Computed values

MgTi4O8 in R-3m, +0.8% biaxial strain in the (0001) plane | r²SCAN | volume: 11.4 Å^3/atom